Computed values

Si, substitutional Pt adjacent to substitutional Bi (Pt_Si–Bi_Si), charge 0, spin 1/2, about Cs symmetry, nucleus: Si with 3 Si at 2.34 Å and 1 Bi at 2.62 Å, 4.34 Å from the atom with the most spin, mean of 2 alike; PBEsol on HSE06 geometries (remark: the ground state is unsure); site spin magnetisation (Voronoi-cell integration): 0.043 electrons
reaction Ru(Me-amd)2(CO)2* + H* → Ru(Me-amd)(CO)2* + HMe-amd* on Ru(0001) precovered with 5.0 H per nm², 1.59 nm² cell, HMe-amd: N,N'-dimethylacetamidine, Me-amd: N,N'-dimethylacetamidinate; r2SCAN+rVV10//rev-vdW-DF2 (remark: the same calculation in rev-vdW-DF2 missed its lab check on clean surfaces' barriers; the barrier may be far too high, as the path may not begin at the reactant's lowest pose; the saddle has no imaginary mode on a rigid slab; the search may have missed a lower arrangement of the layer; the barrier may be too low, as DFT didn't follow the whole path; DFT didn't follow the whole path); activation barrier with respect to the separately adsorbed reactants: 1.85 eV
α-cristobalite SiO2(101) surface with 4.9 single silanol groups per nm², O atom (in C4H11O2Si; bonded to C and Si; accepting an H bond from O; one of 2 alike) of the adsorbed product of the step O-Si(OEt)3* → O-SiH(OEt)2* + MeCH=O (earlier: Si(OEt)4 binds at O-H and loses OEt as EtOH), areal coverage of 0.61 per square nanometer; r2SCAN+rVV10 (remark: the product may have lower forms); O–C bond length: 1.45 Å; O–Si bond length: 1.63 Å; H···A hydrogen-bond length (accepted from O): 1.85 Å; height above the topmost non-hydrogen atom of the adsorbate-free surface: 1.4 Å
elementary step CH3CH(CH3)OH* → CH3CH(CH2)OH* + H* on Cl-covered Ir(111) with 7.8 preadsorbed Cl atoms per nm², A = 1.03 nm²; harmonic transition-state theory on RPBE//rev-vdW-DF2 (remark: the layer rearranges into a higher form than its reference, and a lower one may exist; the search may have missed a lower arrangement of the layer; may be too fast, as any rise to the separated fragments isn't counted); base-10 logarithm of the reaction probability per incident gas molecule at 300 °C, if not blocked by the layer: -24.9
BN, PKA on the N sublattice, hexagonal BN structure, atom with 3 B neighbours, 192 atoms at 0 K, lattice from r2SCAN+rVV10, recoil direction [0 -1 1 0.32] (63° from a bond), passing 1.2 Å from the B atom 2.6 Å along the path; r2SCAN molecular dynamics (remark: not checked against measurements; from the kinematics of one head-on collision with a free atom); minimum xenon ion kinetic energy to reach the recoil threshold for any stable defect: 68.0 eV; knock-on threshold E_th (incident electron energy, any stable defect): 134 keV
GaAs (gallium arsenide), H interstitial adjacent to a vacancy on the As sublattice (H_i–V_As), total spin moment of 1 μB in the +1 charge state and 0 μB in the 0 charge state; HISS (remark: one charge is never the lowest (negative U); one vibration describes it poorly; from an extrapolated curve; such values missed their lab check); S_HR in charge state +1, from the geometry of charge state 0: 83
reaction MoHCp(CO)3* → MoCp(CO)3* + H* on Mo(110) precovered with 1.7 (Cp) per nm², A = 1.75 nm²; r2SCAN+rVV10//rev-vdW-DF2 (remark: the same calculation in rev-vdW-DF2 missed its lab check on clean surfaces' barriers; an adsorbed state may be short-lived; it may split as it lands); activation barrier relative to the adsorbed reactant: 0.00 eV
zircon-type HfSiO4, O-site N adjacent to O-site F (N_O–F_O), charge +1, spin 1/2, about Cs symmetry, nucleus: O with 1 Si at 1.63 Å and 2 Hf at 2.11 to 2.29 Å, 2.76 Å from the atom with the most spin, mean of 2 alike; r2SCAN on HSE06 geometries (remark: in a test radical the isotropic part was over 25% off the all-electron value); ¹⁷O hyperfine coupling (A_xx + A_yy + A_zz)/3: -11.7 MHz; ¹⁷O dipolar hyperfine coupling T (A∥ = a_iso + 2T): -5.12 MHz
aqueous-phase Si–H bond breaking induced by OH⁻ in the SiH(GeH3)(OH)–H cluster representing SiGe, 3 additional explicit water molecules, 1 M etchant, associative mechanism; ωB97M-V/C-PCM//B3LYP-D4 (remark: this method missed its lab check); free energy of the pre-reaction complex with respect to the isolated reactants at 25 °C: -17.5 kJ mol⁻¹; G(TS1) − G(separated reactants) for Si–O formation at 25 °C: 34.3 kJ mol⁻¹; Gibbs free energy of the first intermediate (adduct) relative to the separated reactants at 25 °C: -4.0 kJ mol⁻¹; Gibbs energy of the Si–H cleavage transition state (TS2) at 25 °C measured from the reactants at infinite separation: 34.5 kJ mol⁻¹; relative free energy of the bond-cleaved second intermediate bearing a new group on its center (25 °C, sum of isolated reactants set to zero): 12.1 kJ mol⁻¹; relative Gibbs energy of the third transition state (hydrogen transfer, 25 °C, separated reactants = 0): 16.6 kJ mol⁻¹
amorphous GeS2, reaction Ge-S + HCl → Ge-Cl + H-S of one molecule with one Ge-S bond, at one 2.21 Å bond picked as typical, with the attacked Ge bonded to 4 S, and the leaving S to 2 Ge at an angle of 98° to the bond; r2SCAN+rVV10 (remark: not checked against measurements; a learned potential made the glass); reactant complex energy with respect to the isolated molecule and the empty glass: 0.22 eV
4H-SiC, Si-site Mo (Mo_Si), polytype 4H, quasicubic (k) Si lattice site, defect charge +1, total spin 1/2, point group ≈ Cs; HSE; combined contribution of all carbon atoms to the net spin magnetisation: 0.08 electrons; combined contribution of all molybdenum atoms to the net spin magnetisation: 0.79 electrons; combined contribution of all silicon atoms to the net spin magnetisation: 0.13 electrons
oxygen vacancy in 3:1:2 amorphous In-Hf-Zn oxide (In:Hf:Zn cation ratio); DD-PBE0 (remark: a learned potential made the glass; not checked against measurements; in r2SCAN it would probably ionise first at most sites; a larger cell would probably lower r2SCAN's barrier at most sites); σ over sites of the lowest single-hop barrier for vacancy migration, charge 0: 0.80 eV
amorphous 1:3:6 indium-gallium-zinc oxide, O atom (bonded to 2 Ga and 1 Zn; 3.10 Å from the defect) at an O vacancy holding one H (charge -1; as H on metal; the missing O was bonded to 1 Ga and 3 Zn; nearest metals Zn at 1.5 Å, Ga at 1.7 Å, Zn at 2.0 Å, Zn at 2.3 Å and Ga at 3.4 Å); r²SCAN (remark: such values missed their lab check; a learned potential made the glass; metals trap two of the electrons, and in HSE06 such forms are almost never as stable as charge +1; the sign means little, as η is near 1); ¹⁷O quadrupole coupling constant (C_Q): 4.43 MHz; asymmetry parameter η of the electric field gradient tensor: 0.97
SiH3CH3 adsorbate on RhSi(011) in the MnP structure type (axis setting b < a < c), Si-terminated and precovered with 8.8 Cl atoms per nm², A = 1.58 nm²; r2SCAN+rVV10//rev-vdW-DF2 (remark: the same calculation in rev-vdW-DF2 missed its lab check on clean surfaces; a pose with a barely broken bond is lower; an adsorbed state may be short-lived); ΔE_ads (negative for stable adsorption): -0.26 eV
monoclinic ZrO2 [P21/c], Sr on Zr's site next to a vacancy of O, charge -1, spin 1/2, on the O site with 3 Zr at a mean 2.09 Å, about C1 symmetry, nucleus: Sr with 6 O at 2.29 to 2.53 Å, part of the defect, 3.78 Å from the atom with the most spin; r2SCAN on HSE06 geometries (remark: the isotropic part lacks core polarization); ⁸⁷Sr Fermi contact constant a: -73.5 MHz; dipolar hyperfine coupling constant T of ⁸⁷Sr (A∥ = a_iso + 2T): -6.39 MHz
amorphous In-Ga-Zn oxide (In:Ga:Zn = 2:3:1), Ga atom (bonded to 4 O; 3.51 Å from the defect) at an O vacancy holding two H (charge +2; as one H on metal and a hydroxyl; the missing O was bonded to 2 In and 2 Ga; nearest metals Ga at 1.9 Å, Ga at 2.4 Å, In at 2.5 Å, In at 3.0 Å and In at 3.4 Å); HSE06 on r2SCAN geometries (remark: such values missed their lab check; a learned potential made the glass); nuclear quadrupole coupling constant C_Q of ⁷¹Ga: 14.0 MHz